{"compound": "Zn₂SrRb₂S₄", "space_group": "#12", "method": "HSE06", "theoretical electronic band gap [eV]": 3.3}